Simulation summary

When a shorted capacitor of polar (Pca21) Hf0.5Zr0.5O2 (001) between Si-ended CoSi2(001) electrodes (8 cation planes thick, ordered alloy, fluorite-type CoSi2 strained to fit the film, abrupt single-domain model, polarization counted from cubic fluorite, with 1/2 O removed and 1/2 N added for each outermost cation at its top interface) is calculated with LDA on r2SCAN+rVV10 geometries (remark: not checked against measurements; the electrode is strained by up to 5.1%; such voltages were far off in lab checks, mostly with the wrong sign), the built-in bias Vbi (TE minus BE electron barrier, D = 0) is 0.20 V.
We ran r2SCAN meta-GGA on Si replacing Co at the coincidence-site interface joining the (001) face of B20 CoSi to the Ta-terminated (0001) face of WC-structured TaN (1 antisite/1.54 nm², 8:21 surface-cell match, twist angle 0°, strain in TaN of -0.5% and -1.5%) (remark: not checked against measurements; an idealized interface, with no sites tried inside the TaN; r2SCAN probably overstates its magnetism; the host has moments that may be an artifact; the interface was relaxed in a higher electronic state) and found that its minimum segregation energy over all sites, relative to a substitutional site in bulk CoSi (negative if bound) is -1.64 eV.
We ran LAK on r2SCAN geometries on a Zn atom (bonded to 4 O at 1.99 to 2.14 Å) in amorphous mixed oxide of indium, gallium and zinc in the atomic proportions 1:3:2 (pristine structure from quench run 8) (remark: such values missed their lab check; a learned potential made the glass) and found that its QCC C_Q for Zn-67 is 14.8 MHz.
We ran DD-r2SCAN + one-dimensional multiphonon theory with HSE06 coupling on Ag on Hf's site in HfZrO4 (Pc) (net spin 2 μB at charge +1 and 1 μB at charge 0, in a metastable form at charge 0) (remark: the same atoms are lower as another defect; the carrier changes its orbital on the way; the host also self-traps holes; from an extrapolated curve; such values missed their lab check badly, and real capture can be far faster) and found that its direct nonradiative multiphonon hole capture cross section at T = 300 K, initial charge state 0 is 4.8e-15 cm².
We ran HSE06 at r2SCAN's lattice on Mg on Ga's site next to O on P's site in zinc-blende GaP (F-43m) (charge -1, Cs symmetry, local vibrational mode: the 2nd highest of 3) and found that its harmonic vibrational frequency (64-site supercell, single k-point) is 496 cm⁻¹.
When a surface As atom (bonded to 2 Ga and As; 1.0 Å above the adsorbate-free surface's top heavy atom) beside reacted SF6 (split into F3S (with no bond to the surface) and 3 × F (on Ga)) on clean GaAs(110) (adsorption density 0.74 nm⁻²) is calculated with r2SCAN ΔSCF on r2SCAN+rVV10 geometries (remark: its lab check passed, but had no case like this; other products may be lower), the As 3d5/2 core-level shift with respect to the substrate line is 0.28 eV, the As 3d5/2 core-level shift excluding final-state screening, relative to the same line of the substrate is 0.38 eV and the final-state contribution to the As 3d5/2 core-level shift relative to the substrate peak is -0.10 eV.
When randomly placed Zn atoms on Al sites in Al (Fm-3m) (5.8 per 100 lattice sites) is calculated with DFT (PBEsol), the density of states at the Fermi level is 0.40 states/(eV atom).
We ran transition-state theory with Eckart tunneling on PBE0-D3(BJ)//ωB97X-D3(BJ) on the oxygen-transfer redox reaction Ru(CH2CHCHCH2)(CO)2(g) + N2O(g) → RuO(CH2CHCHCH2)(CO)2(g) + N2(g) (remark: the same calculation in ωB97M-V missed its lab check on rates; a far lower saddle may exist) and found that its log10 k at 100 °C (high-pressure limit, k in cm³ molecule⁻¹ s⁻¹) is -31.8, its log10 k at 200 °C (high-pressure limit, k in cm³ molecule⁻¹ s⁻¹) is -27.9, its log10 k at 300 °C (high-pressure limit, k in cm³ molecule⁻¹ s⁻¹) is -25.4 and its log10 k at 400 °C (high-pressure limit, k in cm³ molecule⁻¹ s⁻¹) is -23.5.
We ran r2SCAN meta-GGA on a Zn atom (bonded to 4 O; 3.20 Å from the defect) at an O vacancy (charge 0; the missing O was bonded to 2 In and 1 Zn; nearest metals Zn at 1.2 Å, In at 1.9 Å, In at 2.1 Å, Zn at 3.2 Å and Zn at 3.4 Å) in amorphous In-Zn oxide (In:Zn = 1:3) (remark: not checked against measurements; a learned potential made the glass; with the core hole its sign may differ) and found that its initial-state zinc 1s core-electron binding energy minus its mean value in the film without defects is 0.12 eV and its initial-state ΔBE(Zn 1s) vs. the same atom without the defect is 0.09 eV.
When the complex formed by H at an interstitial site and substitutional Ga on the Si site in 4H-SiC (4H polytype, charge -1, spin 1/2, on the quasi-cubic site of Si, about Cs symmetry, nucleus: Ga with 4 C at 1.99 to 2.01 Å, part of the defect, 2.42 Å from the atom with the most spin) is calculated with HSE06 hybrid DFT (remark: this charge is never the stable one), the nuclear quadrupole coupling constant (NQCC) of gallium-69 is -3.55 MHz, the EFG asymmetry parameter η is 0.48, the N↑ − N↓ in the atom's Voronoi cell is 0.008 electrons, the Ns↑ − Ns↓ in the atom's PAW sphere is 0.004 electrons and the atomic p spin population ρp (PAW sphere) is 0.005 electrons.
We ran LAK with a full core hole on r2SCAN geometries on an O atom (neighbours Zn at 1.94 Å (which has 4 O), Zn at 1.95 Å (4 O), Zn at 2.06 Å (4 O), In at 2.07 Å (5 O)) in amorphous InZnO_x (In/Zn = 1/2) (defect-free, melt-quenched sample 6, broadened by 1 eV, energy scale aligned to the experimental peak of ZnO) (remark: not checked against measurements; a learned potential made the glass) and found that its X-ray absorption cross-section σ at O K-edge peak 1 of 3 is 0.82 Mb, its O K-edge XANES peak height (absolute cross section, 2nd of 3 peaks) is 1.00 Mb and its peak absorption cross section σ_peak at the oxygen K edge (3rd peak out of 3) is 0.46 Mb.
We ran rev-vdW-DF2 on CH2CCHC(CH2)O* → CH2CCHCCH2* + O* on Al/Cu-terminated η2-CuAl(001) (axes b < c < a) (remark: this method missed its lab check; a much lower path may exist) and found that its activation barrier relative to the adsorbed reactant is 1.54 eV.
We ran harmonic transition-state theory on RPBE//rev-vdW-DF2 on the reaction CHC* → C2* + H* on Ru/Si-terminated CsCl-type RuSi(110) precovered with 14.4 Si per nm² (0.97 nm² cell) (remark: the surface itself rearranges; the barrier may be too high, as the path starts above the reactants' lowest state) and found that its log10 of the backward rate constant in site⁻¹ s⁻¹ at 300 °C and unit coverages is 2.7.
We ran r2SCAN meta-GGA on an O atom (bonded to 3 Zn; 3.97 Å from the defect) at an O vacancy holding two H (charge +2; as one H on metal and a hydroxyl; the missing O was bonded to 2 Ga and 1 Zn; nearest metals Ga at 1.7 Å, Zn at 2.0 Å, Ga at 2.9 Å, Zn at 3.0 Å and Ga at 3.3 Å) in amorphous GaZnO_x (Ga/Zn = 1/5) (remark: not checked against measurements; a learned potential made the glass; without the cell's charged background, about 0.2 eV higher per unit of positive charge; with the core hole its sign may differ) and found that its initial-state oxygen 1s core-electron binding energy minus its mean value in the film without defects is -0.26 eV and its initial-state ΔBE(O 1s) vs. the same atom without the defect is 0.28 eV.
When the gas-phase dissociative electron attachment e⁻ + Te(NHMe)(NEtMe) → Te(NEtMe)⁻ + NHMe is calculated with B2GP-PLYP-D3(BJ)//ωB97X-D3(BJ) (remark: not checked against measurements), the thermodynamic energy threshold E_thr at 0 K is 0.38 eV.
When the surface reaction HCOOH* → COOH* + H* on the (111) face of rhodium at an initial methylcyclopentadienyl (MeCp) coverage of 1.9 nm⁻² (surface cell area 1.57 nm²) is calculated with RPBE//rev-vdW-DF2, the reverse activation energy relative to the separately adsorbed products is 0.92 eV.
We ran HSE06 hybrid DFT on C on Si's site with added H near the interface of nitrided SiO2 on the polar faces of 4H-SiC (depth 0.7 Å into 4H-SiC measured from interface 1, the (0001) Si face of 4H-SiC facing nitrided SiO2) (remark: one site in one model; the passivant doesn't stay bonded at the defect) and found that its net spin magnetic moment in charge state +1 is 0.00 μ_B.
We ran rev-vdW-DF2 on the surface reaction SiH2I2(a) → SiHI2(a) + H(a) on the Si termination of Mo3Si(110) in the presence of 8.9 preadsorbed Si atoms per nm² (surface cell area 1.35 nm²) (remark: this method missed its lab check on clean surfaces' barriers; DFT didn't follow the whole path) and found that its activation barrier relative to the adsorbed reactant is 0.18 eV and its ETS relative to the gas-phase reactant is -0.47 eV.
We ran G0W0@ωB97X-D3(BJ)//ωB97X-D3(BJ) on gaseous SnCl2(NMe2)2 (name: dichlorobis(dimethylamido)tin) (remark: not checked against measurements) and found that its binding energy of occupied level 2, counted from the highest, with levels of like energy grouped is 9.1 eV, its binding energy of occupied level 3, counted from the highest, with levels of like energy grouped is 11.5 eV, its binding energy of occupied level 4, counted from the highest, with levels of like energy grouped is 11.5 eV, its binding energy of occupied level 5, counted from the highest, with levels of like energy grouped is 11.8 eV, its binding energy of occupied level 6, counted from the highest, with levels of like energy grouped is 12.3 eV and its binding energy of occupied level 7, counted from the highest, with levels of like energy grouped is 12.7 eV.
We ran r2SCAN on HSE06 geometries on the complex formed by substitutional Zn on the Ga site and substitutional In on the Ga site in wurtzite GaN (#186) (charge 0, spin 1/2, about Cs symmetry, nucleus: Ga with 4 N at 1.93 to 1.96 Å, 5.04 Å from the atom with the most spin, mean of 2 alike) and found that its nuclear quadrupole coupling constant (NQCC) of gallium-69 is -5.79 MHz and its N↑ − N↓ in the atom's Voronoi cell is 0.001 electrons.
When a Ga atom (bonded to 4 O at 1.82 to 1.87 Å) in amorphous InGaO_x (In/Ga = 1/5) (pristine structure from quench run 7) is calculated with LAK on r2SCAN geometries (remark: such values missed their lab check; a learned potential made the glass), the C_Q(⁷¹Ga) is -14.7 MHz.
When a shorted metal-ferroelectric-metal structure of Pca2_1 HfO2(001) with Cr(110) as top and bottom electrodes (8-cation-plane slab, chromium in the bcc structure strained in plane to fit the ferroelectric, abrupt interfaces, no domain walls, polarization taken relative to the cubic CaF2-type phase) is calculated with LDA on r2SCAN+rVV10 geometries (remark: the same calculation in r2SCAN+rVV10 missed its lab check; the electrode is strained by up to 5.4%; sensitive to spin; includes any change in the interface's bonding), the electron barrier with polarization pointing away from the electrode minus that with it pointing toward the electrode is -0.16 eV.
We ran HSE06 (partly with r2SCAN force constants) + T-matrix and Boltzmann transport on C on O's site in wurtzite ZnO (P63mc) (charge +3, 1 unpaired electron, C relaxed off the site, like an interstitial beside a vacancy, no free-carrier scattering, 1e20 defects/cm³, averaged over directions) (remark: the same calculation in r2SCAN missed its lab check on dopants that give free carriers; leaves out scattering by the defect's spin or reorientation; rough, as an atom is too loosely held to be harmonic) and found that its lattice thermal conductivity at 300 K with defect scattering from the mass difference only is 54.1 W/mK.
When an ordered monolayer of the amine C8H19N (R-NH2 → RNH2*, R = octyl) on bare Ni(111) surface (packing density 5.5 molecules/nm², 2 per supercell) is calculated with rev-vdW-DF2 (remark: this kind of calculation missed its lab check; not every molecule is bonded to the surface), the monolayer thickness (top atom of the uncoated surface to top atom of the molecules, excluding H) is 11.9 Å.
When a-La2O3/a-HfO2 interface with a nearby oxygen vacancy (distance to interface 2 = 5.2 Å, in a-HfO2, Hf coordination number 3, EF − E_VBM(a-La2O3) = 0, μ from the O2 molecule) is calculated with r2SCAN meta-GGA (remark: one site in one model; not checked against measurements), the ΔEf, charge state -1 is 9.90 eV and the ΔEf, charge state -2 is 13.50 eV.
We ran LAK on r2SCAN geometries on a Ga atom (bonded to 4 O; 3.40 Å from the defect) at an O vacancy (charge 0; the missing O was bonded to 2 In and 2 Zn; nearest metals Zn at 1.8 Å, In at 1.9 Å, Zn at 2.1 Å, In at 2.4 Å and Ga at 3.4 Å) in amorphous mixed oxide of indium, gallium and zinc in the atomic proportions 4:2:3 (remark: such values missed their lab check; a learned potential made the glass) and found that its C_Q(⁷¹Ga) is 15.3 MHz.
When the reaction SiH3N(CH3)2* → SiH2N(CH3)2* + H* on Si-terminated PtSi(011) (axes b < a < c) precovered with 3.8 PF3 per nm² (1.58 nm² cell) is calculated with harmonic transition-state theory on RPBE//rev-vdW-DF2 (remark: the layer rearranges into a lower form than its reference; counts from the reactant's rearranged layer; may be too fast, as any rise to the separated fragments isn't counted; the reactant is unbound in this method, so this means little), the 200 °C forward rate constant, log10(k/s⁻¹) is 3.1, the 300 °C forward rate constant, log10(k/s⁻¹) is 4.7 and the 400 °C forward rate constant, log10(k/s⁻¹) is 5.8.
When an O atom (bonded to 3 Ga and 1 Zn; to 3 Ga without the defect; 3.63 Å from the defect) at an O vacancy (charge +2; the missing O was bonded to 3 Ga; nearest metals Ga at 1.8 Å, Ga at 1.9 Å, Ga at 2.6 Å, Ga at 3.2 Å and Ga at 3.3 Å) in amorphous GaZnO_x (Ga/Zn = 5/1) is calculated with LAK on r2SCAN geometries (remark: such values missed their lab check; a learned potential made the glass; includes a lasting rearrangement of the glass), the ¹⁷O quadrupole coupling constant (C_Q) is 2.17 MHz.
We ran binary-encounter-Bethe (BEB) theory on G0W0 levels//ωB97X-D3(BJ) on gaseous Si(OH)3 (name: trihydroxosilicon) (remark: not checked against measurements) and found that its electron-impact total ionization cross section (TICS) at 10 eV is 0.152 Å², its electron-impact total ionization cross section (TICS) at 12 eV is 0.340 Å², its electron-impact total ionization cross section (TICS) at 15 eV is 1.00 Å², its electron-impact total ionization cross section (TICS) at 20 eV is 2.69 Å², its electron-impact total ionization cross section (TICS) at 30 eV is 5.40 Å² and its electron-impact total ionization cross section (TICS) at 50 eV is 7.94 Å².
When the reaction Na-O + H2 → Na-H + H-O of one molecule with one Na-O bond in amorphous phase of Na2Si2O5 (one representative site: d(Na–O) = 2.23 Å, attacked Na neighbors 5 O, leaving O neighbors 1 Si + 3 Na, ∠Na–O–X = 97°, 97°, 134° from this bond) is calculated with r2SCAN on r2SCAN+rVV10 geometries (remark: barely checked against measurements; a learned potential made the glass; other bonds change too; probably about 0.2 eV too low, to judge by coupled cluster on molecules; the search is unsure in glasses with a metal; the attacked bond doesn't fully break), the E(TS) − E(free molecule) − E(empty glass) is 1.92 eV and the Ea (from the molecule's lowest state next to the bond) is 1.99 eV.
When an ordered alloy with Cd on 1 of 8 In sites in InP (F-43m) (neutral In7CdP8 cell of symmetry F-43m, in tension along [111], other stresses relaxed) is calculated with r2SCAN meta-GGA, the lateral strain in the [1-10] direction at 15% elongation is -2.7 %, the lateral strain in the [1-10] direction at 17.5% elongation is -2.7 %, the lateral strain in the [1-10] direction at 18.8% elongation is -2.7 % and the lateral strain in the [1-10] direction at 20% elongation is -2.4 %.
When the gas-phase ligand exchange RhH2F4 + AlH3 → RhH3F3 + AlH2F is calculated with PW6B95-D3(BJ)//ωB97X-D3(BJ) (remark: not checked against measurements; a species has a lower, rearranged form; a species is a high-lying quartet, not what would really form), the ΔHr(T = 298 K) is -315.1 kJ/mol.